{"compound": "La5Mg4Ga", "space_group": "P4/mmm", "method": "DFT (r2SCAN)", "d ln μ/d ln V of the magnetic moment μ": 3.20, "incompressibility K [GPa]": 36.4}
{"compound": "HfZrFeSi2", "space_group": "C2/m", "method": "DFT (r2SCAN)", "d ln μ/d ln V of the magnetic moment μ": 3.62, "incompressibility K [GPa]": 148}
{"compound": "MnCo3As4", "space_group": "P2/m", "method": "DFT (r2SCAN)", "d ln μ/d ln V of the magnetic moment μ": 2.05, "incompressibility K [GPa]": 109}
{"compound": "Co2NiGe2", "space_group": "Pmma", "method": "DFT (r2SCAN)", "d ln μ/d ln V of the magnetic moment μ": 3.91, "incompressibility K [GPa]": 190}